DFT results

compound, symmetry, functional, result
La2SiP, #63, DFT-LDA, blueshift of the highest-frequency Raman-active mode under 1% linear compression 15.1 cm-1
Y2SnSe, #63, "Ziman's formula (on r2SCAN's electron-phonon coupling, with PBEsol's spin-orbit correction)", "phonon-limited TCR at 300 K (r2SCAN, including any SOC correction) 0.351 % per K"